compound, space group, method, conduction-band effective mass [m₀]
InHfF6, "Fm-3m, cubic", DFT (r2SCAN), 3.40
C12H8N4S4Zn, "C2/c, monoclinic", r²SCAN+rVV10, 6.50